Computed values

hybrid DFT (HSE06) gives ScGa2N3 (space group Amm2) (on the lattice of ScAl2N3) a theoretical minimum direct band gap of 2.545 eV. DFT (r2SCAN) gives InYTe2 (space group Cccm) a ΔHf of -0.90 eV atom⁻¹.